First-principles data

Q: What does r²SCAN give for Ce<sub>2</sub>Ir<sub>3</sub>Al<sub>9</sub> (Cmcm, orthorhombic)?
A: The density is 7.69 g/cm³, the energy above competing phases is -114 meV/atom, the cohesive energy is 5.30 eV/atom and the states at Fermi level is 0.53 per eV per atom.

Task: estimate the r²SCAN result for MgZnBe<sub>2</sub>Te<sub>4</sub> (P2<sub>1</sub>, monoclinic).
Answer: volume 26.6 Å³ per atom

Task: estimate the r2SCAN+rVV10 result for Fr<sub>2</sub>O (Fd-3m, cubic).
Answer: bulk modulus 17 GPa

Task: estimate the r2SCAN+rVV10 result for AgHBrF (Cmc2<sub>1</sub>, orthorhombic).
Answer: density 5.01 g/cm³, energy above competing phases 48 meV/atom and cohesive energy 2.98 eV/atom

Task: estimate the G0W0 with spin-orbit coupling result for Mg4Sn2Te3I6 (P-3m1).
Answer: calculated band gap 0.79 eV

Q: What does r²SCAN give for an ordered Ni<sub>2</sub>Sn<sub>0.5</sub>Ge<sub>0.5</sub>(010) slab (Pmn2<sub>1</sub>, orthorhombic) (spin polarization neglected)?
A: The surface energy is 1.25 J/m².

Task: estimate the r²SCAN result for ZrFeSi<sub>2</sub> (Pbam, orthorhombic).
Answer: magnetic moment 0.00 μB per atom

Q: What does r²SCAN give for V<sub>4</sub>TcRu (Cmmm, orthorhombic)?
A: The bulk modulus is 250 GPa.

Q: What does HSE give for Bi<sub>4</sub>Ge<sub>3</sub>O<sub>12</sub> (I-43d, cubic)?
A: The formation energy is -1.47 eV per atom.

Task: estimate the HSE result for La(SH)2Cl (P21/m).
Answer: calculated band gap 3.73 eV

Q: What does r²SCAN give for SrCoAs (P213)?
A: The formation energy is -0.61 eV per atom.

Task: estimate the r2SCAN+D4 result for Mo<sub>13</sub>S<sub>25</sub> (Pmma, orthorhombic).
Answer: formation energy -0.94 eV per atom

Task: estimate the r²SCAN result for a Ti<sub>8</sub>Co<sub>15</sub>Si<sub>8</sub>(111) slab (F-43m, cubic).
Answer: surface energy 2.51 J/m²

Q: What does band alignment (HSE06, as a correction to r2SCAN+rVV10) give for a GaCl<sub>3</sub>(100) slab (P2<sub>1</sub>/c, monoclinic) (against: GaAs) (remark: about 0.4 eV less on a face of like energy)?
A: The barrier for holes from GaAs by HSE06 at the most stable face is 3.76 eV.

Task: estimate the r²SCAN result for Ag<sub>2</sub>CdSiO<sub>4</sub> (Pc, monoclinic).
Answer: formation energy -1.49 eV per atom

Q: What does r²SCAN give for an ordered Ta<sub>0.5</sub>Nb<sub>1.5</sub>In<sub>5</sub>(131) slab (Amm2, orthorhombic) (slab: large)?
A: The adsorption energy of H by r2SCAN is -0.44 eV, the adsorption energy of N by r2SCAN is -0.65 eV and the adsorption energy of H less that of N by r2SCAN is 0.21 eV.